DFT results

crystal; space group; case; functional; remark; result
HfZrSn2O8; C222; -; SevenNet-l3i5+D3(BJ) (machine-learned potential); -; θD^el 350.1 K
Si3GeSn2; I-4m2; -; PET-OMAD-S (machine-learned potential); -; formation energy 0.1 eV per atom
BiInSeTe2; -; isolated sheet; LDA; doubtful; valence band maximum below the vacuum level 5.6 eV
Li2Mg2BiAs; P21/m; superlattice, 4/4 stacking; GGA-PBEsol; -; "calculated density 4.819 g/cm³; mean NN distance 2.724 Å; lattice parameter a 7.048 Å; lattice parameter b 4.042 Å; lattice parameter c 16.76 Å; conventional-cell β 90.43 degrees"
ScBiSe2Te; -; isolated sheet, bilayer, twist angle 180°, Te above subsurface Se; LDA; doubtful; valence band maximum below the vacuum level 4.1 eV
MoTe2; -; sheet, two layers, turned 180°, Te over a hollow; r2SCAN+rVV10; -; E_vac − E_CBM 3.9 eV
CsRbSnCl6; F-43m; superlattice, 1/1 stacking; r²SCAN; doubtful: it includes the strain energy of another functional's geometry; formation energy -1.8 eV per atom
InGaSe2; -; isolated sheet, double layer, 180° relative rotation, Se facing a hollow of the other layer; PBE+D3(BJ); -; bilayer binding energy 0.306 J m⁻²
Co2NiPtGe2Si2; Pmm2; superlattice, 1/1 stacking; GGA-PBE; -; maximum spin magnetic moment on a single atom 0.495 Bohr magnetons
SnPb; P4/mmm; superlattice, 3/3 stacking; GGA-PBE; -; "Drude plasma energy ħω_p averaged over directions 8.707 eV; in-plane Drude plasma frequency 8.965 eV; Drude ħω_p (c-axis component) 8.166 eV; ρ × λ (directional average) 8.369 10⁻¹⁶ Ω m²; ρλ perpendicular to the c-axis 7.862 10⁻¹⁶ Ω m²; ρλ figure of merit for c-axis transport 9.610 10⁻¹⁶ Ω m²"
ZrSnSi4C2Ge4; Pmm2; 1 + 1 superlattice; GGA-PBEsol; -; average bond length from Zr to its 2 closest atoms 2.165 Å
InAl3P4; Amm2; -; GW (G₀W₀@PBE); -; computed band gap 2.0 eV